DFT results

SiO2 film on Si3N4, Si atom (bonded to 4 O at 1.58 to 1.80 Å; 2.7 Å from the defect's centre; 3.3 Å into the amorphous SiO2 from the interface) at an O vacancy (charge +2; 5.2 Å into the amorphous SiO2 from the interface) in a stack by HSE06 ΔSCF (remark: atoms' shifts narrowly missed their lab check; one small model of the interface; the frozen core made Si's shifts 12% too large in test molecules; includes this model's interface dipole; not converged with the cell's size) → Si 2p BE shift (reference: mean peak position inside the amorphous Si3N4, defect absent) 3.31 eV
the reaction RhF6* → RhF5* + F* on Si-terminated MnP-type RhSi(011) (axes b < a < c) precovered with 10.1 F per nm², 1.58 nm² cell by r²SCAN+rVV10//rev-vdW-DF2 (remark: the same calculation in rev-vdW-DF2 missed its lab check on clean surfaces' barriers; the layer has a lower arrangement that the search missed; the saddle has no imaginary mode on a rigid slab; a structure isn't fully relaxed; the surface itself rearranges; the layer rearranges into a higher form than its reference, and a lower one may exist; may include a further rebuilding of the surface; any barrier to entering the layer is left out) → E_TS − E(gas-phase reactant) -6.44 eV
sphalerite ZnSe, Te substitutional on Se (Te_Se) by DD-RSH-CAM → only stable charge state 0.00 e
zinc-blende GaP (space group F-43m), Pd on Ga's site by r²SCAN with HSE06 band edges (remark: a further charge may be stable) → maximum stable charge state 0.00 e
anatase (TiO2), N–N defect pair (N_O–N_O), charge +2, Ci but nearly C2h symmetry, local vibrational mode: the only one, mainly a stretch of N-N by r2SCAN meta-GGA (remark: its lab check passed, but had no case like this) → ω_harm 1567 cm-1, harmonic wavenumber ν̃ with both of the defect's nitrogen-14 atoms replaced by nitrogen-15 1514 cm-1
the gas-phase reaction RuCp2 + Si(NH2)(OSiH3)3 → Ru(NH2)Cp + Si(OSiH3)3(cyclo[CHCHCHCHCH]), second reactant: a molecular model of an amino group on oxide; surface modeled: silicon oxynitride by ωB97M-V//ωB97X-D3(BJ) (remark: not checked against measurements) → enthalpy of reaction at 298 K 337.0 kJ/mol, reaction free energy ΔG at 100 °C and 1 bar 327.0 kJ/mol, reaction free energy ΔG at 200 °C and 1 bar 324.3 kJ/mol, reaction free energy ΔG at 300 °C and 1 bar 321.7 kJ/mol, reaction free energy ΔG at 400 °C and 1 bar 319.0 kJ/mol
gas-phase ligand-exchange reaction SiH3OCH3 + BH3 → SiH4 + BH2OCH3 by ωB97M-V//ωB97X-D3(BJ) → ratio of the Eckart tunneling-corrected to the uncorrected rate constant for the highest TS at 100 °C 1, ratio of the Eckart tunneling-corrected to the uncorrected rate constant for the highest TS at 200 °C 1, ratio of the Eckart tunneling-corrected to the uncorrected rate constant for the highest TS at 300 °C 1, ratio of the Eckart tunneling-corrected to the uncorrected rate constant for the highest TS at 400 °C 1
Rh(C2H4)2(acac) adsorbed on Rh(111) precovered with 10.2 O per nm², 1.57 nm² cell, acac: acetylacetonate by optB88-vdW//rev-vdW-DF2 (remark: the same calculation in rev-vdW-DF2 missed its lab check on clean surfaces; includes a transfer of charge that depends on the cell, and is probably overstated) → adsorbate binding energy (negative = attractive) -1.84 eV